InGaZnO4 in a low-density amorphous state at 5.53 g/cm³, O atom (bonded to 1 In and 3 Zn; 2.77 Å from the defect) at an O vacancy (charge 0; the missing O was bonded to 2 Ga and 3 Zn; nearest metals Zn at 1.7 Å, Ga at 1.7 Å, Ga at 2.3 Å, Zn at 2.4 Å and Zn at 2.5 Å) by LAK on r²SCAN geometries (remark: such values missed their lab check; a learned potential made the glass) -> C_Q(¹⁷O) 1.75 MHz